Simulation summary

| Formula | Space group | Case | Theory | Net spin on the atom (in its Voronoi cell) [electrons] | Net s spin on the atom (in its PAW sphere) [electrons] | Net p spin on the atom (in its PAW sphere) [electrons] | Net d spin on the atom (in its PAW sphere) [electrons] |
|---|---|---|---|---|---|---|---|
| diamond cubic Si | Fd-3m | As on Si's site next to a vacancy of Si, charge 0, spin 1/2, about Cs symmetry, nucleus: Si with 4 Si at 2.36 Å, 3.82 Å from the atom with the most spin | HSE06 | 0.037 | 0.003 | 0.014 | 0.001 |